Calculated properties

We ran PBEsol on AuRhIrLa$_{2}$ (Pm, no. 6) and found that its electronic density of states near the Fermi level (within about 0.4 eV) is 0.614 states/eV per atom, its G$_{VRH}$ is 23.35 GPa, its Hill Young's modulus E$_{H}$ is 64.68 GPa, its mixing energy relative to La$_{2}$Rh$_{2}$Au and La$_{2}$Ir$_{2}$Au in the Cmmm structure is 1.542 meV atom⁻¹, its Poisson's ratio from the Hill-averaged bulk and shear moduli is 0.385 and its longitudinal sound velocity v$_{l}$ (polycrystalline) is 3.312 km/s.

When the Ge$_\text{Al}$ defect in AlIn$_{2}$Sb$_{3}$ (Cmc2$_{1}$, no. 36) (site fraction 1/4) is calculated with HSE06, the electronic density of states near the Fermi level (within about 0.4 eV) is 0.286 states/eV per atom.

We ran PBEsol on the neutral V$_\text{Pt}$ defect (5-fold site) in Al$_{4}$AuPt$_{3}$La$_{2}$ (P$\bar{4}$m2, no. 115) (periodic cell with 40 atoms) and found that its electronic density of states near the Fermi level (within about 0.4 eV) is 0.694 states/eV per atom.

When the neutral V$_\text{Ca}$ defect (next to 3 Ca, 12 Ni and 1 Y) in Ni$_{8}$YCa$_{3}$ (Cm, no. 8) (periodic cell with 36 atoms) is calculated with PBEsol (remark: doubtful: the average over energy may be far from the value at the Fermi level itself, and can even change the other way), the electronic density of states near the Fermi level (within about 0.4 eV) is 0.850 states/eV per atom.

When CsCl-type cobalt monosilicide is calculated with PBEsol, the electronic density of states near the Fermi level (within about 0.4 eV) is 0.697 states/eV per atom, the spin polarization around the Fermi energy is -34.82 % and the maximum local spin moment is 0.476 Bohr magnetons.

When the Pb$_\text{Ru}$ defect in L12 Ru$_{3}$Nb (Pm$\bar{3}$m, no. 221) (site fraction 1/24) is calculated with HSE06, the electronic density of states near the Fermi level (within about 0.4 eV) is 0.765 states/eV per atom.

When Mn substituting for Co in TaCo2Al (Fm-3m) (1 in 16) is calculated with PBEsol, the electronic density of states near the Fermi level (within about 0.4 eV) is 0.534 states/eV per atom, the spin polarization around the Fermi energy is 9.72 %, the net spin magnetic moment per cell is 13.68 Bohr magnetons and the maximum local spin moment is 1.049 Bohr magnetons.

We ran r2SCAN-L on a neutral In-on-Ag antisite (site 2 of 5) in Ag14InSn (P4/mmm) (32-atom cell) and found that its electronic density of states near the Fermi level (within about 0.4 eV) is 0.299 states/eV per atom.

We ran rVV10 on the neutral v$_\text{S}$ defect (site 4 of 7) in VW$_{3}$S$_{7}$Te (P3m1, no. 156) (periodic cell with 36 atoms) and found that its electronic density of states near the Fermi level (within about 0.4 eV) is 0.219 states/eV per atom, its spin polarization around the Fermi energy is -23.75 %, its net spin magnetic moment per cell is 2.503 Bohr magnetons and its maximum local spin moment is 0.669 Bohr magnetons.

When the neutral V$_\text{Au}$ defect (next to 8 Au, 2 Mg and 2 Zr) in Au$_{6}$ZrMg (C2/m, no. 12) (periodic cell with 32 atoms) is calculated with HISS, the electronic density of states near the Fermi level (within about 0.4 eV) is 0.293 states/eV per atom.

When Sc$_{3}$SiC (Pm$\bar{3}$m, no. 221) is calculated with mBEEF, the electronic density of states near the Fermi level (within about 0.4 eV) is 0.435 states/eV per atom.

When the Ag$_\text{Rh}$ defect (site 1 of 2) in CoRh$_{5}$La$_{8}$ (I$\bar{4}$, no. 82) (site fraction 1/10) is calculated with r2SCAN, the electronic density of states near the Fermi level (within about 0.4 eV) is 0.598 states/eV per atom.

When Cu substituting for Pt in Co7Pt (Fm-3m) (1 in 4) is calculated with LDA, the electronic density of states near the Fermi level (within about 0.4 eV) is 1.243 states/eV per atom, the spin polarization around the Fermi energy is -58.56 %, the net spin magnetic moment per cell is 46.7 Bohr magnetons and the maximum local spin moment is 1.739 Bohr magnetons.

We ran r2SCAN on Hf4InTe8 (R-3m) and found that its electronic density of states near the Fermi level (within about 0.4 eV) is 0.334 states/eV per atom.

We ran SOGGA on AlGaCu$_{4}$TiSc (P4/mmm, no. 123) and found that its electronic density of states near the Fermi level (within about 0.4 eV) is 0.321 states/eV per atom.

When the Sc$_\text{Ta}$ defect in W$_{3}$Ta (P4/mmm, no. 123) (site fraction 1/8) is calculated with N12, the electronic density of states near the Fermi level (within about 0.4 eV) is 0.495 states/eV per atom.

We ran WC on the La$_\text{Ti}$ defect in MoSi2-type PdTi$_{2}$ (I4/mmm, no. 139) (site fraction 1/18) and found that its electronic density of states near the Fermi level (within about 0.4 eV) is 0.864 states/eV per atom.

When Bi$_{8}$Ni$_{3}$Y$_{4}$ (P$\bar{4}$m2, no. 115) is calculated with PBEsol, the electronic density of states near the Fermi level (within about 0.4 eV) is 0.578 states/eV per atom.

We ran HSE12s on the Cd$_\text{Cu}$ defect (site 1 of 2) in Cu$_{3}$AsS$_{3}$Se (Cm, no. 8) (site fraction 1/12) and found that its electronic density of states near the Fermi level (within about 0.4 eV) is 0.121 states/eV per atom.

We ran r2SCAN on the neutral Ta$_\text{Nb}$ defect (site 2 of 2) in NbTaVC$_{3}$ (P3m1, no. 156) (periodic cell with 48 atoms) (remark: doubtful: the cell may not be fully relaxed) and found that its electronic density of states near the Fermi level (within about 0.4 eV) is 0.404 states/eV per atom.

We ran HSE06 on the neutral V$_\text{La}$ defect (next to 4 Ge and 2 I) in La$_{6}$Ge$_{3}$I$_{5}$ (P$\bar{1}$, no. 2) (periodic cell with 28 atoms) and found that its electronic density of states near the Fermi level (within about 0.4 eV) is 0.246 states/eV per atom.

When ZnAl$_{5}$Fe$_{8}$Ge$_{2}$ (Amm2, no. 38) (dopants close together) is calculated with r2SCAN (remark: doubtful), the electronic density of states near the Fermi level (within about 0.4 eV) is 0.690 states/eV per atom, the spin polarization around the Fermi energy is -40.03 %, the net spin magnetic moment per cell is 16.39 Bohr magnetons and the maximum local spin moment is 2.276 Bohr magnetons.

We ran HSE06 on the Co$_\text{Cu}$ defect in CuPd$_{2}$Sc (P4/mmm, no. 123) (site fraction 1/8) (remark: doubtful) and found that its electronic density of states near the Fermi level (within about 0.4 eV) is 0.103 states/eV per atom.

When Fe substituting for Mo (site 3 of 4) in Hf2Mo2C3Si (P3m1) (25% Fe) is calculated with r2SCAN, the electronic density of states near the Fermi level (within about 0.4 eV) is 0.379 states/eV per atom.